DFT results

Task: estimate the r²SCAN+rVV10 result for Zn2SbBF4 (Pna2_1, orthorhombic).
Answer: volume 17.6 Å³/atom

Q: What does HSE06 hybrid DFT give for cesium metatitanate (Cs2TiO3) (Cmce, orthorhombic)?
A: The theoretical least direct gap is 5.64 eV.

Task: estimate the DFT-LDA result for tungstic oxide (WO3) (R3c, rhombohedral).
Answer: magnetic moment 0.00 μB/atom

Task: estimate the PET-OMAD, quasi-harmonic to first order (on a structure that the potential relaxed and DFT didn't) result for HgNaSb (F-43m, cubic).
Answer: mean linear thermal expansion at 300 K by a learned potential 27.5 10⁻⁶/K, mean Grüneisen parameter at 300 K by a learned potential 1.92, thermal expansion along a at 300 K by a learned potential 27.5 10⁻⁶/K, thermal expansion along b at 300 K by a learned potential 27.5 10⁻⁶/K and thermal expansion along c at 300 K by a learned potential 27.5 10⁻⁶/K

Q: What does r2SCAN meta-GGA give for PdMg2B2 (R-3m, rhombohedral)?
A: The volume is 12.3 Å³/atom.

Q: What does DFT (PBEsol) give for Nb2W (I4/mmm)?
A: The magnetic moment is 0.00 μB/atom.

Task: estimate the r²SCAN+rVV10 result for NiSc3C4 (Immm, orthorhombic).
Answer: magnetic moment 0.00 μB/atom

Q: What does r2SCAN meta-GGA give for Li5H4F (R3m, rhombohedral)?
A: The hydrostatic piezoelectric coefficient is 5.1 pC/N, the least principal strain coefficient in a field along the polar axis is -11.6 pC/N, the largest piezoelectric shear coefficient is 33.5 pC/N and the largest coupling of a shear thickness vibration is 26.6 %.

Task: estimate the r2SCAN meta-GGA result for AlPtSi (Pnma, orthorhombic).
Answer: volume 16.3 Å³/atom

Task: estimate the r2SCAN meta-GGA result for Nb6AlSn (Pm-3).
Answer: density 8.10 g/cm³, cohesive energy 5.90 eV/atom and states at Fermi level 1.299 per eV per atom

Q: What does the Bethe-Salpeter equation (on r²SCAN's bands, from HSE06's gap) give for BiRbCs2Cl6 (R-3, rhombohedral) (gap: HSE06)?
A: The photon energy of the first bright exciton (counted from HSE06's gap) is 3.56 eV.

Task: estimate the r²SCAN+rVV10 with independent particles and HSE06's gap result for Rb3P4F3 (P2/m).
Answer: electronic permittivity by independent particles 5.37, spread of the onset of absorption between polarisations 1.27 eV, limiting solar efficiency of a film 500 nm thick 19.0 % and absorption coefficient at 589 nm 8.00 per μm

Task: estimate the HSE06, on the structure from r²SCAN, of the electrons alone, at long wavelengths result for tribasic sodium phosphate (Na3PO4) (Pnma, orthorhombic).
Answer: refractive index in HSE06 1.500 and birefringence in HSE06 0.004
In experiments on Na3PO4 (P-421c), the refractive index is 1.493 (at 589 nm, least principal value).

Q: What does r²SCAN+rVV10 give for SbAs3S6 (Pc, monoclinic)?
A: The formation energy is -0.19 eV/atom.

Q: What does r2SCAN meta-GGA give for KZn2BO3Cl2 (R32, rhombohedral)?
A: The magnetic moment is 0.00 μB/atom.

Task: estimate the HSE06+D3 result for NaCaSb (Pnma).
Answer: theoretical band gap 1.68 eV